First-principles data

Calculations on V3Al [Pm-3n] (+1.5% biaxial strain in the (001) plane, other dimensions held) with BEEF-vdW yield a density of states N(E) averaged over approximately EF ± 0.2 eV of 1.959 states/eV per atom, an E(ε) − E(0) of 5.317 meV per atom and an average in-plane stress (tensile positive) of 4.310 GPa.
Calculations on Al₃AuPr [I4mm] with PET-OMat-S (machine-learned potential) yield a G_VRH of 43.83 GPa, an E_VRH of 112.4 GPa, a C11 of 133.7 GPa, a C12 of 46.20 GPa, a C13 of 70.63 GPa and a C33 of 134.4 GPa.
With PET-OMat-S (machine-learned potential), we obtain for Ru₂CeAs₂ [I4/mmm] (+2% biaxial strain in the (001) plane) an atomic volume of 19 Å³ per atom.
Calculations on TiSn₂S₆ [P3̄1m] with LDA (remark: doubtful: it includes the strain energy of another functional's geometry) yield a ΔEf of -0.7 eV per atom.
With r2SCAN, we obtain for Hg₂SrBaSb₂ [P3̄m1] (at 2 GPa) an atomic volume of 31 Å³ per atom.
With HSE06, we obtain for WN2 [R-3m] a bulk elastic modulus of 358 GPa.
Calculations on WNb₆TaC₄ [P3m1] (+1% biaxial strain in the (0001) plane) with HSE06 yield an atomic volume of 14 Å³ per atom.
With MACE-MPA-0 (machine-learned potential), we obtain for Ag₂B [P6₃/mmc] an atomic volume of 15 Å³ per atom.
Calculations on HfWS₄ [P6̄m2] with r2SCAN+D3(BJ) yield an atomic volume of 20 Å³ per atom.
Calculations on Al₂CdB₆ [P6/mmm] with AM05 yield a ΔEf of 0.2 eV per atom.
Calculations on HgNi₇ [Fm3̄m] with PBEsol yield a C44 of 121.4 GPa, a maximum spin magnetic moment on a single atom of 0.545 μ_B, a Poisson's ratio (Hill) of 0.317, a polycrystalline longitudinal sound velocity of 5.387 km s⁻¹, a transverse wave speed cT in a polycrystalline solid of 2.791 km s⁻¹ and a θD from the mean sound velocity of 411.4 K.
Calculations on NbRu5CuAl5 [I-4m2] with PBEsol yield a density of states N(E) averaged over approximately EF ± 0.4 eV of 0.391 states/eV per atom, a G_VRH of 106.8 GPa, an E_VRH of 274.1 GPa, a C11 of 365.1 GPa, a C12 of 121.7 GPa and a C13 of 147.8 GPa.
With PBEsol+DMFT, we obtain for CrMo₂NbN₄ [P3m1] a largest local d moment surviving at long times in the paramagnet of 1.760 μ_B and a max. instantaneous d moment of 2.417 μ_B.
Calculations on Al6PAs2Sb3 [P1] (on the lattice of Ga6PAs2Sb3) with r2SCAN yield a theoretical Eg of 1.0 eV.
With WC, we obtain for ZnNi₂RuSc₄ [R3̄m] a density of states N(E) averaged over approximately EF ± 0.2 eV of 0.609 states/eV per atom.
With PBEsol, we obtain for HgPb₃S₄ [P1] a mh* (harmonic average over directions) of 0.155 m_0.
Calculations on Sn₂Zn₂Rb₃Cs [Pm] with r2SCAN yield a ΔEf of -0.2 eV per atom.
With WC, we obtain for Al₄Co₃Ir [P4/mmm] a density of states N(E) averaged over approximately EF ± 0.2 eV of 0.473 states/eV per atom.
Calculations on AlAg₂O₄ [I4₁/a] with MACE-MPA-0 (machine-learned potential) yield a lowest zone-center optical phonon frequency (negative if imaginary) of -173.7 cm⁻¹.
With r2SCAN, we obtain for CuMoTi₂ [Fm3̄m] an atomic volume of 15 Å³ per atom.
With r2SCAN, we obtain for Pt₂PdRh₂₁ [Immm] an atomic volume of 14 Å³ per atom.
With r2SCAN, we obtain for RuScZr [Pmmm] a ρ_calc of 6.853 g/cm^3, a mean nearest-neighbor separation of 2.845 Å, a cell parameter a of 4.589 Å, a unit cell dimension b of 4.604 Å, a lattice parameter c of 10.88 Å and an average distance from the Zr site to the atoms in its nearest-neighbour shell of 3.030 Å.
Calculations on Ni₃ZnPtFe₅ [P4mm] with PET-OMat-S (machine-learned potential) yield a G_VRH of 84.34 GPa, an E_VRH of 213.5 GPa, a C11 of 306.8 GPa, a C12 of 31.00 GPa, a C13 of 115.1 GPa and a C33 of 232.8 GPa.
Calculations on MgSnB4 [P6/mmm] with PET-MAD-S 1.6 (machine-learned potential) yield a lowest zone-center optical phonon frequency (negative if imaginary) of -70.54 cm⁻¹.